Simulation summary

When a neutral N vacancy in AlTiN2 [P4/nmm, no. 129] is calculated with r2SCAN+rVV10 with the RPA's correction, the energy of a vacancy of the most electronegative element with the RPA's correction is 3.34 eV.

We ran r2SCAN+U with the RPA's correction on a neutral O vacancy in scheelite-type barium tungstate [I4_1/a, no. 88] and found that its energy of a vacancy of the most electronegative element with the RPA's correction is 5.37 eV.